First-principles data

At the r2SCAN on r2SCAN+rVV10 geometries level, a surface Ge atom (bonded to 3 Ge, and to N of the adsorbate; 0.7 Å below the adsorbate-free surface's top heavy atom) beside intact adsorbed N2H4 on unpassivated germanium (100) in the p(2×2) tilted-dimer structure (surface coverage 0.78 nm⁻²) shows a Bader charge on Ge in the ground state of 0.24 e and a Bader charge on core-ionised Ge, counting the hole's positive charge of 0.04 e.